compound  symmetry  case  theory  density of states within about 0.2 eV of the Fermi level [states/eV per atom]  spin polarisation near the Fermi level [%]  largest spin moment on one atom [μB]  energy relative to the unstrained cell [meV/atom]  mean in-plane stress, positive in tension [GPa]
tetragonal MnAg2AuS4 (manganese silver gold sulfide)  #121  under biaxial strain of +1% in the (001) plane  r2SCAN  0.482  50.46  3.050  0.368  0.250